Compound & System & Functional & Remark & Substitution energy [eV] \\
\hline
L12 PdCu$_3$ & In$_{\mathrm{Cu}}$, 1 out of 24 & r2SCAN+rVV10 & doubtful: it includes the strain energy of another functional's geometry & -0.70 \\